| Crystal | Space group | Functional | Volume [Å³ per atom] |
|---|---|---|---|
| Li<sub>2</sub>SOH<sub>2</sub> | Pmn2<sub>1</sub> | PBEsol | 10.7 |